Calculated properties

We ran r²SCAN+U on triclinic CuBiCsF<sub>6</sub> (space group P1) and found that its magnetic polarization J is 0.066 T.
We ran r²SCAN on orthorhombic Cr<sub>6</sub>MoV<sub>5</sub> (space group Cmmm) and found that its magnetic polarization J is 0.25 T and its Fermi-level spin polarization is -63 %.
When cubic Pd<sub>6</sub>FeSc (space group Fm-3m) is calculated with r²SCAN, the magnetic polarization J is 0.41 T and the Fermi-level spin polarization is -21 %.
When tetragonal Fe<sub>2</sub>V (space group I4/mmm) is calculated with r²SCAN, the magnetic polarization J is 1.07 T and the Fermi-level spin polarization is -6 %.
When triclinic C<sub>20</sub>H<sub>22</sub>N<sub>2</sub>NiO<sub>10</sub>S<sub>2</sub> (space group P-1) is calculated with r²SCAN+rVV10, the magnetic polarization J is 0.042 T.
We ran r²SCAN on tetragonal Rh<sub>3</sub>Sb (space group I4/mmm) and found that its magnetic polarization J is 0.30 T and its Fermi-level spin polarization is 4 %.
We ran r²SCAN+rVV10 on tetragonal Bi<sub>2</sub>Eu<sub>2</sub>Sr<sub>2</sub>O (space group I4/mmm) and found that its magnetic polarization J is 0.78 T and its Fermi-level spin polarization is 99 %.
We ran r²SCAN on tetragonal Mo<sub>3</sub>V<sub>4</sub>Ti (space group P4/mmm) and found that its magnetic polarization J is 0.22 T and its Fermi-level spin polarization is -26 %.